LaNi2B2C (space group I4/mmm), (213) surface, no spin
functional: DFT-r2SCAN
E$_{vac}$ − E$_F$: 3.20 eV